Within HSE06, the point defect Ni_i in AlN (aluminum nitride) (in the lowest form on its migration path) (remark: not checked against measurements) is found to have a relaxation volume in charge state +2 with the Fermi level at the valence band maximum of 7.8 Å^3 and a trace of the relaxation volume tensor for q = +2, E_F at the CBM of 21.8 Å^3.
Ge-Ge bond cleavage by aqueous HF in the GeH(GeH3)(SiH3)-GeH3 cluster model of SiGe (3 further explicit waters, etchant at 1 mol/L, direct path with no adduct) was studied in B3LYP-D4/C-PCM (remark: this method missed its lab check; ωB97M-V's barriers for Ge and SiGe are far above those from measured etch rates), where its free energy rise between the two structures that determine the ωB97M-V barrier (25 °C) equals 172.9 kJ mol⁻¹.
Bis(tert-butylimido)bis(dimethylamido)molybdenum adsorbed on amorphous TiO2 with 4.1 OH per nm² (1.46 nm² cell, gas at 10 Pa) was studied in transition-state theory on HSE06-D3(BJ)//r2SCAN+rVV10 (remark: not checked against measurements; one patch of a glass that a learned potential made), where its log10 of the equilibrium fractional coverage by the intact molecule at 250 °C, ignoring reactions equals -4.6.
a single Nb adatom on graphene was studied in r2SCAN+rVV10 (remark: functionals disagree on its spin), where its adatom–C bond length (shortest) at the lowest-barrier diffusion transition state equals 2.36 angstrom, its vertical distance above the clean surface's outermost atom at the saddle of the minimum-barrier hop equals 2.26 angstrom, its q_Bader(TS), lowest-barrier hop equals 0.49 e and its unsigned Hirshfeld spin moment of the adatom in the transition state for the easiest hop equals 3.96 Bohr magnetons.